Simulation summary

Compound; Space group; Theory; Electric field gradient Vzz at Au [×10²¹ V/m²]; ηQ(Au); Unsigned quadrupole coupling constant (QCC) of Au [MHz]; Highest ν_NQR(Au) [MHz]
Ag₄Au₄Sb; I4/mmm; r2SCAN; -2.70; 0.37; 35.8; 18.3